Simulation summary

crystal; symmetry; case; method; calculated energy gap between occupied and unoccupied states [eV]
tetragonal Al2NaKSi2; P4mm, tetragonal; neutral missing aluminum atom (v_Al), supercell size: 48 atoms; AM05; 0.000